Simulation summary

Compound; Symmetry; Functional; c33 [GPa]; c44 [GPa]; VRH Poisson's ratio; Speed of sound (longitudinal, polycrystalline) [km s⁻¹]; Polycrystalline shear wave velocity [km s⁻¹]; θD from elastic constants [K]
La2TeS; R3m; DFT-PBEsol; 119.7; 56.08; 0.282; 4.342; 2.394; 260.1